DFT results

formula	symmetry	system	functional	remark	result
GaAl$_5$As$_6$	Pmm2	-1.2% biaxial strain in the (001) plane	GFN1-xTB (tight binding)	-	E$_{strain}$ 1.648 meV atom⁻¹; direction-averaged in-plane stress σ$_{ip}$ (positive for tension) -1.013 GPa
Fe$_6$Ga$_2$N	P4/mmm	+1.6% biaxial strain in the (001) plane	r2SCAN meta-GGA	doubtful	E$_{strain}$ 4.443 meV atom⁻¹; direction-averaged in-plane stress σ$_{ip}$ (positive for tension) 3.238 GPa
BiMoN$_3$	Ama2	-1% uniaxial strain along [100]	SevenNet-l3i5 (machine-learned potential)	-	E$_{strain}$ 0.716 meV atom⁻¹; longitudinal stress in uniaxial tension (+) or compression (−) -1.394 GPa
LaPtSbO$_6$	P312	-1.6% biaxial strain in the (10-10) plane	r2SCAN meta-GGA	-	E$_{strain}$ 4.685 meV atom⁻¹; direction-averaged in-plane stress σ$_{ip}$ (positive for tension) -3.153 GPa
Pb2SeS	P4/mmm	+1.5% biaxial strain in the (001) plane	DFT-LDA	-	E$_{strain}$ 5.751 meV atom⁻¹; direction-averaged in-plane stress σ$_{ip}$ (positive for tension) 2.276 GPa
Ta$_7$Mo	R$\bar{3}$m	+1.2% uniaxial strain along [1-100]	PET-OMat-S (machine-learned potential)	-	E$_{strain}$ 0.813 meV atom⁻¹; longitudinal stress in uniaxial tension (+) or compression (−) 1.198 GPa
NaLaZr$_2$O$_6$	R3	-2.25% uniaxial strain along [1-100], other dimensions held	PET-MAD-S 1.6 (machine-learned potential)	-	E$_{strain}$ 5.463 meV atom⁻¹; longitudinal stress in uniaxial tension (+) or compression (−) -5.909 GPa
V$_6$RuCo	Pm$\bar{3}$	-1% uniaxial strain along [001]	PET-OMat-S (machine-learned potential)	-	E$_{strain}$ 1.332 meV atom⁻¹; longitudinal stress in uniaxial tension (+) or compression (−) -3.271 GPa
ordered Ga$_{0.6}$Al$_{0.4}$As	I$\bar{4}$m2	+3% uniaxial strain along [100]	PET-MAD-S 1.6 (machine-learned potential)	-	E$_{strain}$ 6.167 meV atom⁻¹; longitudinal stress in uniaxial tension (+) or compression (−) 2.971 GPa
corundum-type Mg$_4$Ta$_2$O$_9$	P$\bar{3}$c1	+3% biaxial strain in the (11-20) plane, other dimensions held	SevenNet-0 (machine-learned potential)	-	E$_{strain}$ 19.92 meV atom⁻¹; direction-averaged in-plane stress σ$_{ip}$ (positive for tension) 8.928 GPa
BaScRhO$_6$	P$\bar{3}$1c	-1% biaxial strain in the (0001) plane	GGA-PBEsol	doubtful	E$_{strain}$ 3.946 meV atom⁻¹; direction-averaged in-plane stress σ$_{ip}$ (positive for tension) -1.246 GPa
WCr2PtC	P4/mmm	+0.5% biaxial strain in the (001) plane	SevenNet-l3i5 (machine-learned potential)	-	E$_{strain}$ 0.957 meV atom⁻¹; direction-averaged in-plane stress σ$_{ip}$ (positive for tension) 2.425 GPa